DFT (PBEsol) gives HfTi3CN (Amm2) a longest distance from C to its first shell of neighbours of 2.236 Å.

DFT (PBE) gives ZrTa₂WC₄ (zirconium tantalum tungsten carbide) (No. 65) ((010) in-plane biaxial strain of +1%) a longest distance from C to its first shell of neighbours of 2.320 Å and a strain normal to the (010) plane of -0.307 %.

DFT (PBEsol) gives CGeSiSn (No. 25) (external pressure of 1.5 GPa) a longest distance from C to its first shell of neighbours of 1.895 Å and a change in volume of -1.510 %.

r2SCAN meta-GGA predicts that W₄MoC₅ (tungsten molybdenum carbide) (No. 8) (external pressure of 10 GPa) has a longest distance from C to its first shell of neighbours of 2.187 Å and a change in volume of -2.390 %.

DFT (PBEsol) gives CHf₃N₃Zr (No. 6) (+1.6% strain applied along the [100] axis) a longest distance from C to its first shell of neighbours of 2.279 Å and a mean transverse strain of -0.284 %.

DFT (PBE) gives CSe₆Sn₂ (No. 21) (external pressure of 1.5 GPa) a longest distance from C to its first shell of neighbours of 1.995 Å and a change in volume of -6.136 %.

DFT (PBEsol) gives CHf₂N₃Zr₂ (No. 44) ((010) in-plane biaxial strain of -1%) a longest distance from C to its first shell of neighbours of 2.284 Å and a strain normal to the (010) plane of 0.375 %.

DFT (PBEsol) predicts that CHf₂N (No. 12) (-2% strain applied along the [100] axis) has a longest distance from C to its first shell of neighbours of 2.297 Å and a mean transverse strain of 0.478 %.

DFT (PBE) predicts that Si3Ge2C3 (Cmm2) (-0.75% biaxial strain in the (001) plane) has a longest distance from C to its first shell of neighbours of 2.080 Å and a strain normal to the (001) plane of 0.538 %.

DFT (PBEsol) gives CGeSi₆ (No. 6) ((010) in-plane biaxial strain of +1%) a longest distance from C to its first shell of neighbours of 2.119 Å and a strain normal to the (010) plane of -0.696 %.

DFT (PBEsol) predicts that CNb₆P₅ (No. 10) (external pressure of 3 GPa) has a longest distance from C to its first shell of neighbours of 2.229 Å and a change in volume of -1.534 %.

r2SCAN meta-GGA predicts that CSiZr₂ (No. 59) (external pressure of 4.5 GPa) has a longest distance from C to its first shell of neighbours of 2.559 Å and a change in volume of -2.810 %.

DFT (PBEsol) predicts that CGeSi₂ (No. 31) ((001) in-plane biaxial strain of +1.5%) has a longest distance from C to its first shell of neighbours of 1.998 Å and a strain normal to the (001) plane of -1.266 %.

DFT (PBE) predicts that CGeSnTi (No. 25) ((001) in-plane biaxial strain of +0.5%) has a longest distance from C to its first shell of neighbours of 2.172 Å and a strain normal to the (001) plane of -0.459 %.

r2SCAN meta-GGA gives Tl2CO3 (C2/m) (+4.5% biaxial strain in the (010) plane) a longest distance from C to its first shell of neighbours of 1.306 Å and a strain normal to the (010) plane of -3.146 %.

DFT (PBEsol) predicts that Si3C2Ge (Cm) (-2.4% biaxial strain in the (001) plane) (remark: doubtful) has a longest distance from C to its first shell of neighbours of 2.186 Å and a strain normal to the (001) plane of 2.579 %.